According to HSE06, anti-ThCr2Si2-type Gd2BiO2 has an atomic volume of 20.9 Å³/atom.
According to r2SCAN, PbZn3Te4 (R3m) has a ΔEf of -0.46 eV atom⁻¹.
According to BEEF-vdW, PbRuF6 (R-3) (on the lattice of PbMnF6) has a total magnetic moment per atom of 0.25 μB per atom.
According to LDA, HgHfN2 (R-3m) has an atomic volume of 14.3 Å³/atom.
According to HSE06, ZnTl2SnP4 (I-42m) has an atomic volume of 24.9 Å³/atom.
At the LDA level, magnesium hexafluorogermanate (Fm-3m) (remark: doubtful) shows a mh* (harmonic average over directions) of 2.678 m_0.
According to PBEsol, PtGe4S2Se3 (R3m) has a volumetric mass density of 6.763 g cm⁻³, a ⟨dNN⟩ of 2.655 Å, a lattice constant a of 3.848 Å, a lattice constant c of 45.18 Å and a mean Pt-site bond distance (CN = 3) of 2.518 Å.
At the PBEsol+DMFT level, MnAg2 (P4/nmm) (lattice parameters set to TiAg2 values) shows a calculated Eg of 0.00 eV.
According to r2SCAN, Sc2InGaO6 (P-3m1) (uniaxial [0001] strain of -3%, laterally clamped) has a calculated Eg of 2.79 eV.
According to HSE06, MgHgSn2P4 (I-4) (uniaxial [001] strain of +1.6%, laterally clamped) has a calculated Eg of 1.23 eV.
At the HSE06 level, MgCd3SSe3 (R3m) (+2% biaxial strain in the (0001) plane) (remark: without LO-TO splitting) shows a top zone-centre optical mode of 300 cm⁻¹.
At the r2SCAN level, Ba2Co2RhAuB4 (C222) shows a lowest optical phonon frequency at Γ (imaginary shown as negative) of 83.46 cm⁻¹.
According to MACE-MPA-0 (machine-learned potential), In3Al2As5 (R3m) (uniaxial [0001] strain of +4.5%, laterally clamped) has a lowest optical phonon frequency at Γ (imaginary shown as negative) of 33.05 cm⁻¹.
At the LDA level, Rb3NbSeTe3 (R3m) ((0001)-plane biaxial strain: +2.4%) shows an atomic volume of 38.4 Å³/atom.
At the r2SCAN level, WMoNi2 (Pm) shows an electrical resistivity at 300 K of 20.5 μΩ cm.
At the r2SCAN level, SnGe7C4 (P3m1) (-0.5% [11-20] uniaxial strain) (remark: without LO-TO splitting) shows a top zone-centre optical mode of 675 cm⁻¹.